| Crystal | Symmetry | Functional | Remark | Enthalpy of mixing ΔH_mix from the Pm-3m end members RuAl and NiAl [meV atom⁻¹] |
|---|---|---|---|---|
| NiRu2Al3 | P-3m1, No. 164 | r2SCAN meta-GGA | doubtful: it includes the strain energy of another functional's geometry | -70.37 |